DFT results

- Al3InN4 (Pm-3m): PBE (remark: doubtful: it includes the strain energy of another functional's geometry) formation energy referenced to the Fm-3m phases of AlN and InN 275.4 meV/atom